Calculated properties

According to rev-vdW-DF2, Pt3ZrTeSe7 (P3m1) (+1.5% uniaxial strain along [11-20]) has a D(E) averaged from about 0.4 eV below to about 0.4 eV above E_F of 0.319 states/eV per atom, a strain energy E_s of 1.727 meV/atom and a uniaxial stress (tension positive) of 1.616 GPa.
At the OFR2 level, ordered KBr0.8I0.2 (C2/m) (remark: doubtful) shows a direction-averaged hole mass m_h (harmonic mean) of 1.756 m_e.
According to HSEsol, CoCuAs (F-43m) has a calculated E_g of 0.00 eV.
According to PBEsol+DMFT, Zr8Co2N (C2/m) has a calculated E_g of 0.00 eV.